First-principles data

Calculations on the band of the O-H stretch of OH bonded to Hf and Si (one mode per cell) at the reacting site after the step O-H* + HfCp(NMe2)3 → O-Hf(NMe2)3* + CpH on hydroxylated (101) face of α-cristobalite SiO<sub>2</sub> with 4.9 OH nm⁻² present as single silanols (1.6 nm² surface cell) with r²SCAN+rVV10 (remark: such values missed their lab check in r2SCAN+rVV10; the product may have lower forms) yield a harmonic frequency of 3711 cm⁻¹, an anharmonic vibrational frequency in the Morse approximation of 3519 cm⁻¹ and a harmonic wavenumber after deuteration (H → D) of 2702 cm⁻¹.